Calculated properties

| crystal | symmetry | system | functional | remark | result |
|---|---|---|---|---|---|
| ordered MoSSe₀.₅Te₀.₅ | #8 | biaxial ε∥ = -2%, (100) plane | rVV10 | - | lowest optical phonon at the zone centre (negative if imaginary) 107.6 cm⁻¹ |
| rock-salt ScSe | Fm-3m | +2% biaxial strain in the (001) plane | HSE06 | without LO-TO splitting | highest zone-center phonon 257 cm-1 |
| Ca2GeTe3 | P-3m1 | - | r²SCAN | - | electron effective mass 0.25 m_e |
| Tm₂In | #194 | - | PBEsol | - | density of states within about 0.2 eV of the Fermi level 6.102 states/eV per atom; spin polarisation near the Fermi level -89.22 %; largest spin moment on one atom 1.354 μB |